| compound | symmetry | system | theory | remark | result |
|---|---|---|---|---|---|
| ZrS2Br2 | C2/m, no. 12 | freestanding sheet, 2-layer | r2SCAN+D3(BJ)-ATM | - | VBM depth below vacuum 6.37 eV |
| hexagonal perovskite rubidium cobalt trichloride (11-20) | - | 10.4 Å slab | HSE | doubtful: the cell's symmetry or starting geometry may have kept it from a lower structure | VBM depth below vacuum 7.14 eV |
| Nb3Co | Pm-3n, no. 223 | neutral Co vacancy defect, calculated in a cell of 32 atoms | r2SCAN+SOC | - | electronic density of states near the Fermi level (within about 0.4 eV) 1.002 states/eV per atom |
| In7P5Sb2 | P1, no. 1 | substitutional Ru on the In site (site 1 of 7), substitution level 1/14 | r²SCAN | - | calculated E_LUMO − E_HOMO 0.000 eV |